DFT results

orthorhombic Cd5Zn3Rb2P2As4 (Fmm2, No. 42) by DFT-HSE06 → cell volume per atom 25.2 Å³ per atom